Computed values

Calculations on LaS3 in Cmcm with r2SCAN+D4 yield a magnetic moment of 0.00 μB per atom.